Computed values

formula, space group, system, theory, remark, ⁶⁹Ga isotropic hyperfine coupling [MHz], ⁶⁹Ga anisotropic hyperfine parameter b (A∥ = a + 2b) [MHz]
wurtzite gallium mononitride, P63mc, "N_Ga defect, charge -2, spin 1, about C1 symmetry, nucleus: Ga with 4 N at 1.84 to 2.01 Å, 2.79 Å from the atom with the most spin", r2SCAN on HSE06 geometries, the state is in doubt; the ground state is unsure; the isotropic part lacks core polarization; in a test radical the isotropic part was over 25% off the all-electron value, -10.5, 0.65